Task: estimate the r2SCAN+rVV10 on r2SCAN geometries result for one impact of a neutral 25 eV Ar atom on hydroxylated m-HfO$_{2}$($\bar{1}$11) slab, 2.3 OH nm⁻² terminal and 2.3 OH nm⁻² bridging, after exchanging 3.1 OH per nm² for Cl (along the surface normal, aiming point 0.1 Å from the uppermost Hf atom, trajectory missing O at the top by 1.87 Å and Hf 1.0 Å below the top by 0.10 Å, 0 K slab, at the instant of maximum force on the projectile) (remark: not checked against measurements; one trajectory, not a mean).
Answer: PE vs. resting slab + distant projectile 19.75 eV

Q: What does PBEsol on r2SCAN geometries give for one impact of a neutral 50 eV Ar atom on Si(100)-(2×1):F with one F per dimer Si atom (incident along the normal, aimed at a point 0.1 Å from the middle of the widest gap between the top atoms, on a line that passes 1.89 Å from Si 1.2 Å below the top and 0.15 Å from Si 2.5 Å below the top, slab at 0 K, at maximum force on the projectile) (remark: not checked against measurements; one trajectory, not a mean)?
A: The PE vs. resting slab + distant projectile is 23.18 eV.

Q: What does PBEsol on r2SCAN geometries give for one impact of a neutral 25 eV Ne atom on restructured amorphous Si$_{3}$N$_{4}$ with fluorine and NH (incident along the surface normal, aim point 0.1 Å from the topmost Si, trajectory 0.69 Å from F (0.6 Å above the top) and 0.10 Å from Si (0.8 Å below the top), T = 0 K, at peak force on the projectile) (remark: not checked against measurements; one trajectory, not a mean; a learned potential made the glass)?
A: The PE vs. resting slab + distant projectile is 9.29 eV.

Task: estimate the PBEsol on r2SCAN geometries result for one impact of a neutral 50 eV Ar atom on rearranged form of amorphous SiO2 with F (incident along the normal, on a line that passes 0.56 Å from F 1.4 Å below the top and 0.92 Å from Si 2.3 Å below the top, slab at 0 K, at the moment of the greatest force on the projectile) (remark: not checked against measurements; one trajectory, not a mean; a learned potential made the glass).
Answer: PE vs. resting slab + distant projectile 15.05 eV

Task: estimate the DFT-r2SCAN result for one impact of a neutral 50 eV Ar atom on clean Si$_{0.5}$Ge$_{0.5}$(100) with the p(2×2) buckled-dimer reconstruction (incident at 55° from the normal, on a line that passes 1.65 Å from Ge at the top and 1.99 Å from Ge 1.5 Å below the top, slab at 0 K, at the moment of the greatest force on the projectile) (remark: not checked against measurements; one trajectory, not a mean).
Answer: PE vs. resting slab + distant projectile 10.73 eV

Task: estimate the RPBE on r2SCAN geometries result for one impact of a neutral 15 eV Ar atom on GaN(0001) with θ(Cl) = 3/4 ML, 1 ML being one per top Ga (impact along the surface normal, aimed at 0.1 Å from the centre of the broadest gap between the top-lying atoms, b = 0.89 Å relative to Ga 0.1 Å below the top and b = 0.96 Å relative to N 0.7 Å below the top, slab at 0 K, at the peak of the force on the projectile) (remark: not checked against measurements; one trajectory, not a mean).
Answer: PE vs. resting slab + distant projectile 9.15 eV

Q: What does RPBE on r2SCAN geometries give for one impact of a neutral 15 eV Ar atom on rearranged form of amorphous Al2O3 with F (incident along the normal, aimed at a point 0.1 Å from the middle of the widest gap between the top atoms, on a line that passes 0.39 Å from Al 1.4 Å below the top and 1.55 Å from O 0.9 Å below the top, slab at 0 K, at the moment of the greatest force on the projectile) (remark: not checked against measurements; one trajectory, not a mean; a learned potential made the glass)?
A: The PE vs. resting slab + distant projectile is 9.94 eV.

Task: estimate the r2SCAN+rVV10 on r2SCAN geometries result for one impact of a neutral 25 eV Ar atom on pristine amorphous InGaZnO$_{4}$ surface (normal incidence, impact line 1.57 Å from a Ga atom 1.9 Å below the top and 1.76 Å from an O atom 2.2 Å below the top, slab at 0 K, at peak force on the projectile) (remark: not checked against measurements; one trajectory, not a mean; a learned potential made the glass).
Answer: PE vs. resting slab + distant projectile 4.93 eV

Q: What does PBEsol on r2SCAN geometries give for one impact of a neutral 50 eV Ar atom on bare W(110) slab (target at 0 K, bombarded at 55° to the normal, line of incidence 1.28 and 1.59 Å from two W atoms in the top surface plane, when the incident particle experiences the largest force) (remark: not checked against measurements; one trajectory, not a mean)?
A: The PE vs. resting slab + distant projectile is 13.02 eV.

Q: What does r2SCAN+rVV10 on r2SCAN geometries give for one impact of a neutral 25 eV Kr atom on p(2×1)-O/Mo(110) with O at 0.5 ML in 3-fold hollow sites (incident along the normal, on a line that passes 0.97 Å from Mo 0.1 Å below the top and 1.70 Å from Mo at the top, slab at 0 K, at the moment of the greatest force on the projectile) (remark: not checked against measurements; one trajectory, not a mean)?
A: The PE vs. resting slab + distant projectile is 12.15 eV.

Task: estimate the r2SCAN+rVV10 on r2SCAN geometries result for one impact of a neutral 25 eV F atom on monolayer MoS$_{2}$ (incident along the normal, aimed at a point 0.1 Å from the highest Mo atom, on a line that passes 1.77 Å from S at the top and 1.80 Å from S at the top, slab at 0 K, at the moment of the greatest force on the projectile) (remark: not checked against measurements; one trajectory, not a mean).
Answer: PE vs. resting slab + distant projectile 19.46 eV